DFT results

Compound  Symmetry  Case  Theory  Remark  Result  measured
Ti$_{4}$FeCoIn$_{2}$  #2  -  BEEF-vdW  -  density of states within about 0.4 eV of the Fermi level 0.907 states/eV per atom  -
IrCu$_{3}$(10$\bar{1}$0) surface  #194  13.4 Å film  TASK  -  work function 4.8 eV  -
zinc-blende InP(110) surface  -  6.2 Å film  HSE12s  -  calculated band gap 1.2 eV  bulk InP (cubic (-43m), F-43m): band gap 1.35 eV
Ag$_{2}$BaFeV$_{2}$O$_{8}$  #164  -  DFT-PBEsol  -  calculated band gap 0.0 eV  -
Ag$_{2}$CuAl$_{4}$  #44  -  DFT-PBEsol  -  volume 15 Å³ per atom  -
Chevrel-phase KMo$_{6}$S$_{8}$  -  substitutional Cl impurity at the S site (3-fold site), 1 in 16  DFT-PBEsol  -  density of states within about 0.4 eV of the Fermi level 0.548 states/eV per atom  -
TaNbW6  Imm2  (010) surface, 4.5 Å film  r²SCAN+SOC  doubtful: it includes the strain energy of another functional's geometry  surface energy 3.2 J/m²  -
PtNiS4  P2/m  sheet, 2 layers  rev-vdW-DF2  -  work function 5.6 eV  -
MoRu$_{5}$  #38  substitutional W impurity at the Mo site, 1 in 6  DFT-HSE06  -  substitution energy 0.0 eV  -
BaCu2O2  I41/amd  Zr substituting for Cu, 1 in 12  r²SCAN+rVV10  -  substitution energy 0.1 eV  -
ScIrGa$_{2}$(110) surface  #63  11.5 Å film  DFT-HSE06  -  work function 3.6 eV  -
Rb$_{2}$HgGeSe$_{4}$  #121  -  DFT (LDA)  doubtful: it includes the strain energy of another functional's geometry  formation energy -0.7 eV per atom  -